First-principles data

Task: estimate the r²SCAN+rVV10 result for the (20-1) surface of SiSeS in C2/m (ending in S over Se).
Answer: tensile surface stress averaged over directions -0.1 N/m

Task: estimate the r2SCAN result for the (10-10) surface of wurtzite ZnSe in P63mc (ending in ZnSe over ZnSe).
Answer: tensile surface stress averaged over directions 0.2 N/m

Q: What does r2SCAN give for the (101) surface of CaRu2As2 in I4/mmm (ending in half a plane of Ca over Ru)?
A: The tensile surface stress averaged over directions is 0.3 N/m.

Q: What does r2SCAN give for the (110) surface of beta1-Cu3Al in Fm-3m (ending in Cu3Al over Cu3Al)?
A: The tensile surface stress averaged over directions is 2.2 N/m.

Q: What does r2SCAN give for a (110)-oriented surface of Ti2Rh6B in Fm-3m (terminated by 2 Rh over Ti2Rh2B)?
A: The tensile surface stress averaged over directions is 2.1 N/m.

Q: What does r2SCAN give for a (111)-oriented surface of Ti3W in Fm-3m (terminated by half a layer of Ti over Ti and W)?
A: The tensile surface stress averaged over directions is 2.3 N/m.

Task: estimate the r2SCAN result for a (001)-oriented surface of Eu2SiN3 in Cmce (terminated by N over Eu).
Answer: tensile surface stress averaged over directions 1.7 N/m

Task: estimate the r²SCAN+rVV10 result for a (10-1)-oriented surface of C18H20Cu2I2N2O4S2 in P-1 (terminated by OH (out of O2H) over O (out of O2H) and H).
Answer: tensile surface stress averaged over directions -0.1 N/m

Q: What does r2SCAN give for the (105) surface of Sc5AsSe4 in Immm (ending in Sc5AsSe4 over Sc5AsSe4)?
A: The tensile surface stress averaged over directions is 2.4 N/m.

Task: estimate the r²SCAN+rVV10 result for a (100)-oriented surface of Cs3CdCl5 in I4/mcm (terminated by Cs (out of CsCl2) over 2 Cl (out of CsCl2) and CsCdCl).
Answer: tensile surface stress averaged over directions 0.1 N/m

Task: estimate the r2SCAN result for a (10-11)-oriented surface of LaCr6S8 in R-3 (terminated by half a layer of La over S).
Answer: tensile surface stress averaged over directions -1.1 N/m

Task: estimate the r2SCAN result for a (10-10)-oriented surface of Sr2Mg17 in P63/mmc (terminated by half a layer of Sr2Mg2 over 2 Mg).
Answer: tensile surface stress averaged over directions 0.4 N/m